DFT results

silicon on the gallium site near the interface of a-Al2O3 on a-InGa3Zn2O8, 0.3 Å into the amorphous InGa3Zn2O8 from interface 1, at a site bonded to 4 O
functional: HISS
remark: one site in one model; shallow levels aren't counted
charge state stable throughout the band gap of amorphous InGa3Zn2O8: 1 e